tetragonal ZrO2 in P42/nmc with Gd at 12.5% and Ti at 6.25% of the cation sites and O vacancies at 3.12% of the O sites for charge neutrality (zero stress, one Zr26Gd4Ti2O62 special quasirandom structure (SQS)) was studied in DFT (r2SCAN) (remark: the same calculation in r2SCAN+rVV10 missed its lab check; the polar phase is strongly distorted), where its total energy difference with respect to the polar Pca2_1 polymorph equals -26.7 meV per formula unit.

Within r2SCAN+rVV10, HfO2 + 9.38 at.% Pb (cation basis), orthorhombic Pbca, antipolar, with 4.69% of O sites empty to balance the dopant charge (zero stress, one Hf29Pb3O61 special quasirandom structure (SQS)) (remark: not checked against measurements) is found to have a total energy difference with respect to the polar Pca2_1 polymorph of -3.9 meV per formula unit.

monoclinic (P21/c) HfO2 with N on 6.25% of the anion sites and compensating vacancies on 3.12% of the O sites (stress-free, Hf32O58N4 cell) was studied in r2SCAN+rVV10 (remark: not checked against measurements), where its total energy difference with respect to the polar Pca2_1 polymorph equals -51.8 meV per formula unit.

12.5 cat.% Nb-doped tetragonal Hf0.5Zr0.5O2 (P42/nmc) with compensating vacancies on 3.12% of cation sites (zero stress, one Zr14Hf13Nb4O64 special quasirandom structure (SQS)) was studied in DFT (r2SCAN) (remark: the same calculation in r2SCAN+rVV10 missed its lab check; the tetragonal cell is distorted, and is tetragonal only on average), where its total energy difference with respect to the polar Pca2_1 polymorph equals 32.0 meV per formula unit.

antipolar orthorhombic (Pbca) HfO2 with Gd on 3.12% of the cation sites and Nb on 3.12% of the cation sites (stress-free, one quasi-random Hf30GdNbO64 cell) was studied in DFT (PBEsol) (remark: not checked against measurements), where its total energy difference with respect to the polar Pca2_1 polymorph equals -16.7 meV per formula unit.

tetragonal ZrO2 in P42/nmc with Gd at 6.25% and Si at 3.12% of the cation sites and O vacancies at 1.56% of the O sites for charge neutrality (zero stress, one Zr29Gd2SiO63 special quasirandom structure (SQS)) was studied in DFT (LDA) (remark: the same calculation in r2SCAN+rVV10 missed its lab check), where its total energy difference with respect to the polar Pca2_1 polymorph equals -51.5 meV per formula unit.

Within DFT (r2SCAN), oxygen-deficient tetragonal HfO2 (P42/nmc), 4.69% of O sites vacant with no charge compensation (no external stress, supercell composition Hf32O61) (remark: the same calculation in r2SCAN+rVV10 missed its lab check; the tetragonal cell has distorted in this method) is found to have a total energy difference with respect to the polar Pca2_1 polymorph of 68.4 meV per formula unit.

Within HSE06 on r2SCAN+rVV10 geometries, nonpolar orthorhombic Pbcn HfO2 co-doped with 6.25 cat.% Y and 6.25 cat.% Sc and charge-compensated by vacancies on 3.12% of the oxygen sites (zero stress, one Hf28Y2Sc2O62 special quasirandom structure (SQS)) (remark: not checked against measurements) is found to have a total energy difference with respect to the polar Pca2_1 polymorph of 44.7 meV per formula unit.